Simulation summary

We ran PBEsol on the band of the antisymmetric Hf-Cl stretch of Cl bonded to Hf (one mode per cell) at the reacting site after the step Sn-O-H* + HfCl4 → Sn-O-HfCl3* + HCl (earlier: SnCl4 binds at O-H and loses Cl as HCl, then H2O replaces the grafted group's Cl with OH, releasing HCl (three times)) on hydroxylated α-cristobalite SiO₂(101) (single silanols, 4.9 OH/nm²) (1.6 nm² cell) (remark: not checked against measurements; the product may have lower forms; less sure, as it couples to atoms that were held) and found that its surface-normal component of the infrared intensity per cell is 0.1 km/mol.